compound, space group, case, theory, remark, result
"hydroxylated monoclinic HfO2(001), with 7.6 bridging OH per nm²", -, "surface O atom (bonded to Mo of the adsorbate; 4.3 Å above the adsorbate-free surface's top heavy atom) beside reacted MoF6 (split into F5MoO (with O from the slab, on Hf) and F (on Hf)), coverage 0.95 per nm²", r2SCAN on r2SCAN+rVV10 geometries, "other products may be lower; less sure, as electrons probably drifted into a level that the hole pulls down", "Bader charge of O (with the core hole, counting its charge) -0.43 e"
monoclinic ZrO2, P21/c, "Mg on Zr's site next to Ti on Zr's site, charge 0", DFT-r2SCAN, -, Bader charge of O (mean over 2 atoms 4.1 Å from the defect's centre) -1.35 e; Bader charge of Zr (one atom 4.9 Å from the defect's centre) 2.66 e; Bader charge of O (one atom 6.1 Å from the defect's centre) -1.35 e